First-principles data

In₄PAs₂Sb (P1, no. 1), neutral missing In atom (VIn) (next to 2 As and 2 Sb), relative to the pure elements, supercell of 32 atoms | LDA (remark: doubtful: it includes the strain energy of another functional's geometry) | formation energy 2.65 eV
InGa₂Al₂P₅ (I-4m2, no. 119) | HLE16 | calculated largest energy gap near the Fermi level 2.191 eV | calculated HOMO-LUMO energy gap ΔE_HL 2.191 eV